formula & space group & functional & remark & ΔH$_{mix}$ relative to Pd$_2$NiTe$_6$ (P-31m) and Pt$_2$NiTe$_6$ (P-31m) [meV/atom] \\
\hline
PdPtNiTe6 & P312 & LAK & doubtful: it includes the strain energy of another functional's geometry & 2.781 \\